{"compound": "calcium nitride (Ca3N2)", "space_group": "P-3m1, trigonal", "method": "GGA-PBEsol", "atomic volume [Å³/atom]": 17}